{"compound": "interstitial N2 in amorphous Ga-Zn-O (Ga:Zn = 2:1)", "method": "HISS", "remark": "a learned potential made the glass; not checked against measurements; a lower hop is often missed; one hop doesn't show how mobile it is", "standard deviation σ over sites neighbouring voids of the smallest energy barrier for N2 to reach another site in one jump in the 0 charge state [eV]": 0.60}